Calculated properties

formula, space group, theory, interband imaginary permittivity ε″ at 3 eV, interband imaginary permittivity ε″ at 5 eV
Sr2PdZnN, "P21/m, No. 11", r2SCAN, 7.9, 3.3